Computed values

TiMn₂Fe₅ in No. 139
functional: r2SCAN+rVV10
remark: doubtful: it includes the strain energy of another functional's geometry
formation energy: 0.06 eV per atom